DFT results

interstitial molecular O2 in amorphous gallium zinc oxide (Ga:Zn = 1:1), at the edge of a void, settling at charge 0 as a triplet O2 molecule attached by a 2.46 Å O–Zn bond, the remaining O having zero metal coordination
functional: HSE06 (relaxed in HSE06)
remark: a learned potential made the glass; not checked against measurements, and a related check on crystals missed; one site in one model
effective U of the defect: -0.30 eV

bare Cu(111), full inhibitor layer of ethanethiol (bound by EtSH → C2H5S* + ½ H2), 1.48 nm² cell, 6.1 molecules per nm²
functional: r2SCAN+rVV10
mean d(S-Cu) of the bonds to the surface: 2.32 angstrom
mean Bader charge of the largest adsorbed fragment of a molecule: -0.41 e
dipole moment change per cell with respect to the uninhibited surface (positive end outward = positive): 1.44 e Å

gaseous Ta(O)H2, name: dihydridooxotantalum
functional: binary-encounter-Bethe (BEB) theory on Hartree-Fock orbitals with an ωB97M-V threshold
remark: not checked against measurements; Hartree-Fock's electronic state may differ from DFT's
total EI cross section (10 eV): 0.147 Å²
total EI cross section (12 eV): 0.344 Å²
total EI cross section (15 eV): 1.19 Å²
total EI cross section (20 eV): 2.92 Å²
total EI cross section (30 eV): 5.01 Å²
total EI cross section (50 eV): 6.50 Å²

r-TiO2 (rutile phase), (100) film at +0.5% biaxial strain, space group Pnnm, the ideal rutile cell's axes
functional: r2SCAN+rVV10
remark: not checked against measurements; undoped rutile TiO2 comes out much too soft
point-charge polarization with formal ionic charges: 0.0 μC/cm²

a-GaZnO (Ga:Zn = 2:1), O atom (bonded to 2 Ga and 2 Zn; 3.55 Å from the defect) at interstitial H (charge +1; as a hydroxyl; nearest metals Ga at 2.4 Å, Ga at 2.5 Å, Zn at 2.8 Å, Zn at 2.9 Å and Zn at 3.3 Å)
functional: r²SCAN
remark: not checked against measurements; a learned potential made the glass; includes a lasting rearrangement of the glass; without the cell's charged background, about 0.2 eV higher per unit of positive charge; with the core hole its sign may differ
O 1s BE shift (initial state only) vs. mean O BE of the defect-free film: 0.49 eV
initial-state chemical shift of the O 1s XPS binding energy from the same atom's defect-free value: -0.27 eV

gaseous WOCl3(PMe3), name: trichlorooxo(trimethylphosphine)tungsten
functional: ωB97M-V//ωB97X-D3(BJ)
remark: not checked against measurements
ionization energy (adiabatic): 7.52 eV

the gas-phase dissociation InMe(OH)2 → In(OH)2 + CH3
functional: r2SCAN-D4//ωB97X-D3(BJ)
remark: not checked against measurements
bond dissociation energy D_0: 2.34 eV

dissociative electron attachment to gas-phase Si(CF3)Cl3 yielding Cl⁻ and Si(CF3)Cl2
functional: B2GP-PLYP-D3(BJ)//ωB97X-D3(BJ)
remark: not checked against measurements
thermodynamic threshold (T = 0 K): 1.16 eV

InGaZnO4 (space group R3m) with 6.25% Tl substitution on the In sublattice (7.7×10²⁰ cm⁻³), Ga/Zn layer-ordered crystal, periodic neutral dopants, pristine r2SCAN cell, no SOC
functional: r²SCAN
remark: not checked against measurements
free-carrier-to-dopant ratio n_free/N_dop (carriers in host bands): 0.00

atomic H on the Si-terminated Mo3Si(110) surface, 1.5 H atoms/nm², most stable site
functional: RPBE on rescaled rev-vdW-DF2 geometries
remark: the same calculation in rev-vdW-DF2 missed its lab check on pure metals
chemisorption energy of hydrogen (reference: 0.5 H2 gas, exothermic negative): 0.05 eV

rhodium aluminide (RhAl) (space group Pm-3m), APB on (110), 1/2[1-11] translation, with the structure then moved off ideal parallel to the fault plane
functional: LDA on r2SCAN geometries
remark: the same calculation in r2SCAN missed its lab check
planar fault energy: 698 mJ/m²

gas-phase reaction Se(vinyl)2 → SeH(vinyl) + C2H2
functional: transition-state theory on r2SCAN-D4//ωB97M-V
remark: not checked against measurements
log10 of the high-pressure-limit unimolecular rate constant k∞ in s⁻¹ at 200 °C: -19.8
log10 of the high-pressure-limit unimolecular rate constant k∞ in s⁻¹ at 300 °C: -13.9
log10 of the high-pressure-limit unimolecular rate constant k∞ in s⁻¹ at 400 °C: -9.7